{"compound": "NaLiCO3", "space_group": "P-62m", "method": "DFT (r2SCAN)", "mass per unit volume [g/cm3]": 2.26, "decomposition energy (negative if stable) [meV per atom]": 13, "E_coh per atom [eV per atom]": 5.07}
{"compound": "Cd₂SnBi₂", "space_group": "P-3m1", "method": "DFT (r2SCAN)", "magnetization M [μB/atom]": 0.00}
{"compound": "SrMg₂N₂", "space_group": "P-3m1", "method": "hybrid DFT (HSE06)", "theoretical minimum direct energy gap [eV]": 2.91}
{"compound": "LiCuPaO₄", "space_group": "Imma", "method": "hybrid DFT (HSE06)", "theoretical bandgap energy [eV]": 3.37}
{"compound": "Zn₃Fe₉O₁₆", "space_group": "P-4m2", "method": "r2SCAN+U", "magnetization M [μB/atom]": 0.00}
{"compound": "LaAu₂In", "space_group": "Cmcm", "method": "DFT-PBE", "cell volume per atom [A^3/atom]": 24.2}
{"compound": "Cs₃CuC₄", "space_group": "R-3m", "method": "hybrid DFT (HSE06)", "theoretical bandgap energy [eV]": 3.87}
{"compound": "Y3RhTe4", "space_group": "Amm2", "method": "hybrid DFT (HSE06)", "theoretical bandgap energy [eV]": 0.42}
{"compound": "CsPb3O6", "space_group": "P-31m", "method": "DFT (r2SCAN)", "cell volume per atom [A^3/atom]": 22.5}
{"compound": "In₄As₂Se₃", "space_group": "Imm2", "method": "r2SCAN+rVV10", "theoretical bandgap energy [eV]": 0.45}
{"compound": "AlCrO₃", "space_group": "R-3", "method": "r2SCAN+rVV10", "maximum local magnetic moment [Bohr magnetons]": 2.37, "magnetisation μ_0M [T]": 0.00, "energy of the lowest non-ferromagnetic order relative to the ferromagnetic state [meV per magnetic atom]": -100}
{"compound": "LiCr₂As₃", "space_group": "P6₃/mcm", "method": "DFT-PBE", "maximum local magnetic moment [Bohr magnetons]": 2.17, "magnetisation μ_0M [T]": 0.49, "magnitude of the spin polarisation P at the Fermi energy [%]": 59, "energy of the lowest non-ferromagnetic order relative to the ferromagnetic state [meV per magnetic atom]": 40}
{"compound": "BaMn3NiP3", "space_group": "P4/nmm", "method": "DFT (r2SCAN)", "mass per unit volume [g/cm3]": 5.20, "E_coh per atom [eV per atom]": 4.14, "total density of states (TDOS) at E_F [per eV per atom]": 0.265}
{"compound": "CuTa₂Se₄", "space_group": "Pmc2₁", "method": "DFT (r2SCAN)", "mass per unit volume [g/cm3]": 8.48, "decomposition energy (negative if stable) [meV per atom]": 17, "E_coh per atom [eV per atom]": 5.06, "total density of states (TDOS) at E_F [per eV per atom]": 0.31}
{"compound": "RaThF₆", "space_group": "R-3c", "method": "r2SCAN+rVV10", "cell volume per atom [A^3/atom]": 16.2}
{"compound": "K7AsTe2", "space_group": "C2/m", "method": "DFT-PBE", "theoretical minimum direct energy gap [eV]": 0.18}
{"compound": "LiCrSe2", "space_group": "R-3m", "method": "DFT (r2SCAN)", "mass per unit volume [g/cm3]": 4.85, "decomposition energy (negative if stable) [meV per atom]": 18, "E_coh per atom [eV per atom]": 3.63}
{"compound": "Li₂ZrV₂O₅", "space_group": "C2/m", "method": "DFT (r2SCAN)", "mass per unit volume [g/cm3]": 4.96, "decomposition energy (negative if stable) [meV per atom]": 23, "E_coh per atom [eV per atom]": 5.94}
{"compound": "Ca₂NF", "space_group": "I4₁/amd", "system": "compare: mixture", "method": "DFT (LDA)", "LDA equilibrium volume [A^3/atom]": 14.30, "LDA formation energy [eV per atom]": -2.344}
{"compound": "FeSnF₆", "space_group": "R-3", "method": "DFT-PBE", "formation energy per atom [eV per atom]": -2.26}
{"compound": "Na2CdH4", "space_group": "P21/m", "method": "DFT (r2SCAN)", "cell volume per atom [A^3/atom]": 14.9}
{"compound": "Cs3Ni(CN)3", "space_group": "P-62m", "method": "DFT (r2SCAN)", "mass per unit volume [g/cm3]": 3.40, "decomposition energy (negative if stable) [meV per atom]": 11, "E_coh per atom [eV per atom]": 4.80}
{"compound": "LiMn2AgAs2", "space_group": "P4222", "method": "DFT (r2SCAN)", "cell volume per atom [A^3/atom]": 18.6}
{"compound": "Fe₂RhCl₆", "space_group": "Pnnm", "method": "r2SCAN+rVV10", "maximum local magnetic moment [Bohr magnetons]": 3.47, "magnetisation μ_0M [T]": 0.00, "energy of the lowest non-ferromagnetic order relative to the ferromagnetic state [meV per magnetic atom]": -15}
{"compound": "K₂PdS₂", "space_group": "Immm", "method": "DFT (r2SCAN)", "magnetization M [μB/atom]": 0.00}
{"compound": "Nd₂ZnGa", "space_group": "P4/mmm", "method": "DFT (r2SCAN)", "B_0 [GPa]": 58}
{"compound": "C2N2Se3", "space_group": "Pnma", "method": "r2SCAN+D4", "formation energy per atom [eV per atom]": 0.48}
{"compound": "ThIrC₆", "space_group": "P6/mmm", "method": "r2SCAN+rVV10", "interlayer sliding barrier [meV/Å²]": 0.82, "interlayer slip barrier (harder-to-shear interface if there are two) [meV/Å²]": 0.82}
{"compound": "LiMnIrH₆", "space_group": "F-43m", "method": "DFT (r2SCAN)", "mass per unit volume [g/cm3]": 6.00, "decomposition energy (negative if stable) [meV per atom]": -69, "E_coh per atom [eV per atom]": 3.23}
{"compound": "LiCaAs", "space_group": "Pnma", "method": "DFT (r2SCAN)", "shear elastic modulus [GPa]": 36.6, "Young's modulus [GPa]": 87}
{"compound": "BaCr₂Se₂", "space_group": "I4/mmm", "method": "DFT (r2SCAN)", "maximum local magnetic moment [Bohr magnetons]": 3.67, "magnetisation μ_0M [T]": 0.00, "energy of the lowest non-ferromagnetic order relative to the ferromagnetic state [meV per magnetic atom]": -524}
{"compound": "Li₂AlCrS₄", "space_group": "P2/m", "method": "DFT-PBE", "formation energy per atom [eV per atom]": -1.13}